crystal, case, functional, remark, result
non-crystalline Ga-Zn oxide of metal composition Ga:Zn = 1:5, "O atom (bonded to 4 Zn; to 5 Zn without the defect; 3.63 Å from the defect) at interstitial H (charge -1; as a hydroxyl; nearest metals Zn at 2.3 Å, Zn at 2.3 Å, Ga at 2.4 Å, Zn at 2.4 Å and Zn at 2.6 Å)", LAK on r2SCAN geometries, "such values missed their lab check; a learned potential made the glass; it may ionize in a larger cell; metals trap two of the electrons, and in HSE06 such forms are almost never as stable as charge +1", C_Q (e²qQ/h) of ¹⁷O -2.41 MHz
bare Al(111) slab, "C atom (in CH3; bonded to 3 H, and to Al of the surface) of the adsorbed product of the step AlMe3 → AlMe2* + Me*, surface concentration Γ = 0.91 nm⁻²", PBEsol ΔSCF on r2SCAN+rVV10 geometries, not checked against measurements; the product may have lower forms, ΔBE(C 1s) vs. C bonded to 3 H and Al in AlMe3(g) (adsorbate-free surface work function added) -2.22 eV